Calculated properties

According to r2SCAN-D4//ωB97X-D3(BJ), the dipolar dissociation (DD) of an isolated GaCl₂(NiPr₂) molecule by electron impact to give GaCl₂⁻ and isomerized NiPr₂⁺ (remark: not checked against measurements) has a reaction threshold energy from thermochemistry at 0 K of 4.68 eV.
At the CCSD(T)//ωB97X-D3(BJ) level, the gas-phase dissociative electron attachment e⁻ + Sc(OMe)3 → Sc(OMe)2⁻ + OCH3 (remark: not checked against measurements) shows a reaction threshold energy from thermochemistry at 0 K of 4.20 eV.
At the r2SCAN-D4//ωB97X-D3(BJ) level, the gas-phase DI process e⁻ + PH₂(NiPr₂) → 2e⁻ + PH₂⁺ + NiPr₂ (remark: not checked against measurements) shows a reaction threshold energy from thermochemistry at 0 K of 12.55 eV.
At the PBE0-D3(BJ)//ωB97X-D3(BJ) level, the gas-phase dissociative electron attachment e⁻ + VEt3(OH) → VEt3⁻ (rearranged) + OH (remark: not checked against measurements) shows a reaction threshold energy from thermochemistry at 0 K of 3.43 eV.
According to ωB97M-V//ωB97X-D3(BJ), the gas-phase ion-pair formation e⁻ + Pd(OH)(Me-amd) → Pd(Me-amd)⁺ + OH⁻ + e⁻ (Me-amd: N,N'-dimethylacetamidinato) (remark: not checked against measurements) has a reaction threshold energy from thermochemistry at 0 K of 7.80 eV.
According to PBE0-D3(BJ)//ωB97X-D3(BJ), the gas-phase dissociative electron attachment e⁻ + Y(NHMe)3 → Y(NHMe)2 + NHMe⁻ (remark: not checked against measurements) has a reaction threshold energy from thermochemistry at 0 K of 3.36 eV.
At the r2SCAN-D4//ωB97X-D3(BJ) level, the gas-phase dissociative ionization e⁻ + NbCl5(OMe2) → NbCl4(OMe2)⁺ + Cl + 2 e⁻ (remark: not checked against measurements) shows a reaction threshold energy from thermochemistry at 0 K of 10.19 eV.
At the r2SCAN-D4//ωB97X-D3(BJ) level, the gas-phase dissociative ionization e⁻ + Pt(CO)2(NMe3) → Pt(CO)(NMe3) + CO⁺ + 2 e⁻ (remark: not checked against measurements) shows a reaction threshold energy from thermochemistry at 0 K of 14.77 eV.
According to CCSD(T)//ωB97X-D3(BJ), the gas-phase ion-pair formation e⁻ + Co(SiCl3)(CO) → Co(SiCl3)⁻ + CO⁺ + e⁻ (remark: not checked against measurements; a ground state's spin is unsure) has a reaction threshold energy from thermochemistry at 0 K of 13.92 eV.
According to B2GP-PLYP-D3(BJ)//ωB97X-D3(BJ), the gas-phase dissociative electron attachment e⁻ + CrO2(OH)(OtBu) → CrO2(OtBu) + OH⁻ (remark: not checked against measurements; the double hybrid and the other functionals disagree; spin-contaminated) has a reaction threshold energy from thermochemistry at 0 K of 4.36 eV.
At the B2GP-PLYP-D3(BJ)//ωB97X-D3(BJ) level, the gas-phase dissociative electron attachment e⁻ + TeCl(OSiMe3) → TeCl + OSiMe3⁻ (remark: not checked against measurements) shows a reaction threshold energy from thermochemistry at 0 K of -0.04 eV.
At the ωB97M-V//ωB97X-D3(BJ) level, the gas-phase dissociative ionization e⁻ + SiCl(NMe2)3 → SiCl(NMe2)2 + NMe2⁺ (rearranged) + 2 e⁻ (remark: not checked against measurements) shows a reaction threshold energy from thermochemistry at 0 K of 10.05 eV.
At the CCSD(T)//ωB97X-D3(BJ) level, the gas-phase dissociative electron attachment e⁻ + ZrCl4(NCMe) → ZrCl3(NCMe)⁻ + Cl (NCMe: acetonitrile) (remark: not checked against measurements) shows a reaction threshold energy from thermochemistry at 0 K of 1.68 eV.
At the ωB97M-V//ωB97X-D3(BJ) level, the gas-phase ion-pair formation e⁻ + Pt(CO)3(CNMe) → Pt(CO)2(CNMe)⁻ + CO⁺ + e⁻ (CNMe: methyl isocyanide) (remark: not checked against measurements) shows a reaction threshold energy from thermochemistry at 0 K of 14.16 eV.
According to r2SCAN-D4//ωB97X-D3(BJ), the gas-phase ion-pair formation e⁻ + NiMe2(cod) → NiMe(cod)⁺ + CH3⁻ + e⁻ (cod: 1,5-cyclooctadiene) (remark: not checked against measurements; a ground state's spin is unsure) has a reaction threshold energy from thermochemistry at 0 K of 8.29 eV.
At the ωB97M-V//ωB97X-D3(BJ) level, the gas-phase dissociative electron attachment e⁻ + InCp3 → InCp2⁻ + Cp (remark: not checked against measurements) shows a reaction threshold energy from thermochemistry at 0 K of -0.85 eV.
According to r2SCAN-D4//ωB97X-D3(BJ), the gas-phase dissociative electron attachment e⁻ + GaCl2(hfac) → GaCl2⁻ + hfac (hfac: hexafluoroacetylacetonato) (remark: not checked against measurements) has a reaction threshold energy from thermochemistry at 0 K of 1.38 eV.
At the r2SCAN-D4//ωB97X-D3(BJ) level, the gas-phase dissociative electron attachment e⁻ + Ni(Me-amd)2 → Ni(Me-amd) + Me-amd⁻ (Me-amd: N,N'-dimethylacetamidinato) (remark: not checked against measurements) shows a reaction threshold energy from thermochemistry at 0 K of 2.29 eV.
According to PBE0-D3(BJ)//ωB97X-D3(BJ), the gas-phase dissociative electron attachment e⁻ + GaMe3(PH3) → GaMe2(PH3)⁻ (as loosely held pieces) + CH3 (remark: not checked against measurements) has a reaction threshold energy from thermochemistry at 0 K of 2.38 eV.
According to B2GP-PLYP-D3(BJ)//ωB97X-D3(BJ), the gas-phase dissociative ionization e⁻ + MnEt(CO)5 → MnEt(CO)4⁺ + CO + 2 e⁻ (remark: not checked against measurements; the double hybrid and the other functionals disagree) has a reaction threshold energy from thermochemistry at 0 K of 9.86 eV.
At the CCSD(T)//ωB97X-D3(BJ) level, the gas-phase dissociative electron attachment e⁻ + AlCl2(OPh) → AlCl(OPh) + Cl⁻ (remark: not checked against measurements) shows a reaction threshold energy from thermochemistry at 0 K of 1.50 eV.
According to r2SCAN-D4//ωB97X-D3(BJ), the gas-phase dissociative ionization e⁻ + V(NtBu)F3 → VF3 + NtBu⁺ (rearranged) + 2 e⁻ (remark: not checked against measurements; the double hybrid and the other functionals disagree) has a reaction threshold energy from thermochemistry at 0 K of 10.10 eV.
According to B2GP-PLYP-D3(BJ)//ωB97X-D3(BJ), the gas-phase ion-pair formation e⁻ + NbCl4(OtBu) → NbCl3(OtBu)⁺ + Cl⁻ + e⁻ (remark: not checked against measurements) has a reaction threshold energy from thermochemistry at 0 K of 6.38 eV.
According to CCSD(T)//ωB97X-D3(BJ), the gas-phase dissociative ionization e⁻ + Se(tBu)2 → Se(tBu)⁺ + tBu + 2 e⁻ (remark: not checked against measurements) has a reaction threshold energy from thermochemistry at 0 K of 10.88 eV.